First-principles data

With PBEsol, we obtain for a CoAl2(11-20) slab (space group #164) (5.5 Å thick film) a DOS within ~0.2 eV of EF of 0.892 states/eV per atom, a spin polarization near EF of -31.22 % and a maximum site-projected spin moment of 1.087 μB.
With LDA, we obtain for a hcp aluminium(11-20) slab (space group #194) (7.1 Å thick film) (remark: doubtful) a DOS within ~0.2 eV of EF of 0.477 states/eV per atom.
Calculations on an AuCuSn2(10-10) slab (space group #164) (14.7 Å thick film) with PBEsol (remark: doubtful) yield a DOS within ~0.2 eV of EF of 0.391 states/eV per atom.
Calculations on a TiCoSi(100) slab (space group #62) (12.1 Å thick film) with r2SCAN yield a DOS within ~0.2 eV of EF of 0.827 states/eV per atom.
Calculations on a TiGeSi(100) slab (space group #15) (8.5 Å thick film) with PBEsol yield a DOS within ~0.2 eV of EF of 0.495 states/eV per atom.
Calculations on Fe4Ni (space group #12) with LDA yield a DOS within ~0.2 eV of EF of 0.881 states/eV per atom, a spin polarization near EF of -48.72 % and a maximum site-projected spin moment of 2.598 μB.
With PW91, we obtain for a D019 WCo3(0001) slab (space group #194) (8.2 Å thick film) a DOS within ~0.2 eV of EF of 0.944 states/eV per atom, a spin polarization near EF of -48.13 % and a maximum site-projected spin moment of 0.679 μB.
With LDA, we obtain for the (100) surface of SrCuZnGe2 (space group I-4m2) (8.5 Å film) (remark: doubtful) a DOS within ~0.2 eV of EF of 0.362 states/eV per atom.
Calculations on an ordered PtGe0.5Si0.5(001) slab (space group #14) (3.7 Å thick film) with PBEsol yield a DOS within ~0.2 eV of EF of 0.570 states/eV per atom.
Calculations on a rock-salt lutetium monosulfide(001) slab (10.6 Å thick film) with r²SCAN+D3(BJ)+SOC yield a DOS within ~0.2 eV of EF of 0.451 states/eV per atom.
Calculations on a sheet of TiSn2Se6 (space group C2/m) (1 layer) with LDA yield a DOS within ~0.2 eV of EF of 0.279 states/eV per atom.
With PBEsol, we obtain for a FeNiB(010) slab (space group #46) (5.0 Å thick film) a DOS within ~0.2 eV of EF of 0.849 states/eV per atom, a spin polarization near EF of -60.33 % and a maximum site-projected spin moment of 2.491 μB.